First-principles data

Q: What does HSE06 on r²SCAN geometries give for an H on metal at an O vacancy holding two H (charge 0) in non-crystalline In–Ga–Zn oxide with [In]:[Ga]:[Zn] = 2:1:3 (remark: such values missed their lab check, which had only other elements; a learned potential made the glass)?
A: The ²H C_Q magnitude (mean of 4 sites) is 0.071 MHz, the unsigned quadrupolar coupling C_Q of the ²H nucleus, lowest value among 4 sites is 0.034 MHz, the maximum magnitude of the ²H quadrupolar coupling constant C_Q over 4 sites is 0.091 MHz and the variability (1 SD) in the magnitude of the ²H QCC (C_Q) across 4 sites is 0.026 MHz.